Simulation summary

Within r2SCAN meta-GGA, Sc2Mg3Ag4 (P-3m1) is found to have a width of the photon-energy range with hyperbolic dispersion of 0.00 eV and a mean imaginary part of the interband dielectric function from 800 to 2500 nm of 36. vanadium rhodium carbide (V<sub>2</sub>RhC) (No. 160) was studied in r2SCAN meta-GGA, where its width of the photon-energy range with hyperbolic dispersion equals 0.00 eV and its mean imaginary part of the interband dielectric function from 800 to 2500 nm equals 70. Within r2SCAN meta-GGA, the Y-Sc-Pd-Ag compound YScPdAg (No. 99) is found to have a width of the photon-energy range with hyperbolic dispersion of 0.00 eV and a mean imaginary part of the interband dielectric function from 800 to 2500 nm of 16. Within r2SCAN meta-GGA, scandium magnesium hafnium nitride (Sc<sub>2</sub>MgHfN) (No. 123) is found to have a width of the photon-energy range with hyperbolic dispersion of 0.00 eV and a mean imaginary part of the interband dielectric function from 800 to 2500 nm of 19. the La-Ni-Cu compound La<sub>2</sub>Ni<sub>5</sub>Cu<sub>5</sub> (No. 47) was studied in r2SCAN meta-GGA, where its width of the photon-energy range with hyperbolic dispersion equals 0.00 eV and its mean imaginary part of the interband dielectric function from 800 to 2500 nm equals 41. Within r2SCAN meta-GGA, the Sr-Ca-Pt-Zn compound Sr<sub>2</sub>CaPt<sub>4</sub>Zn<sub>3</sub> (No. 115) is found to have a width of the photon-energy range with hyperbolic dispersion of 0.00 eV and a mean imaginary part of the interband dielectric function from 800 to 2500 nm of 34. Within r2SCAN meta-GGA, Y3Ru2Pt (P4/mmm) is found to have a width of the photon-energy range with hyperbolic dispersion of 0.00 eV and a mean imaginary part of the interband dielectric function from 800 to 2500 nm of 35. PdAu2Sb4 (C2/m) was studied in r2SCAN meta-GGA, where its width of the photon-energy range with hyperbolic dispersion equals 0.00 eV and its mean imaginary part of the interband dielectric function from 800 to 2500 nm equals 55. Within r2SCAN meta-GGA, the Ag-Ga-Bi compound AgGa<sub>5</sub>Bi (No. 123) is found to have a width of the photon-energy range with hyperbolic dispersion of 0.00 eV and a mean imaginary part of the interband dielectric function from 800 to 2500 nm of 76. Within r2SCAN meta-GGA, strontium rhodium palladium silicide (SrRhPdSi<sub>2</sub>) (No. 119) is found to have a width of the photon-energy range with hyperbolic dispersion of 0.00 eV and a mean imaginary part of the interband dielectric function from 800 to 2500 nm of 31. Within r2SCAN meta-GGA, InGa2 (Imma) is found to have a width of the photon-energy range with hyperbolic dispersion of 0.00 eV and a mean imaginary part of the interband dielectric function from 800 to 2500 nm of 95. Y3Ir5B2 (P4/mbm) was studied in r2SCAN meta-GGA, where its width of the photon-energy range with hyperbolic dispersion equals 0.00 eV and its mean imaginary part of the interband dielectric function from 800 to 2500 nm equals 36.